Computed values

a-InGaZnO4 (cooling rate 270 K/ps), O atom (bonded to 1 Ga and 2 Zn; 3.78 Å from the defect) at an O vacancy (charge +2; the missing O was bonded to 2 In and 1 Zn; nearest metals Zn at 2.0 Å, In at 2.5 Å, In at 2.6 Å, Zn at 2.8 Å and Zn at 3.0 Å); HSE06 on r2SCAN geometries (remark: such values missed their lab check; a learned potential made the glass; includes a lasting rearrangement of the glass); quadrupole coupling C_Q of ¹⁷O: -3.76 MHz